Calculated properties

HSE06 ΔSCF on r²SCAN geometries predicts that an O atom (neighbours Ga at 1.89 Å (which has 4 O), Zn at 1.89 Å (3 O), Zn at 2.08 Å (4 O), In at 2.28 Å (5 O); 2.64 Å from the defect) at an O vacancy holding one H (charge +1; as H on metal; the missing O was bonded to 2 In and 1 Zn; nearest metals In at 2.1 Å, In at 2.1 Å, Zn at 2.7 Å, Zn at 3.6 Å and Zn at 3.6 Å) in amorphous InGaZnO4 of low density (5.53 g/cm³) (remark: not checked against measurements; a learned potential made the glass; without the cell's charged background, about 0.2 eV higher per unit of positive charge) has an O 1s BE shift vs. mean O BE of the defect-free film of 0.65 eV.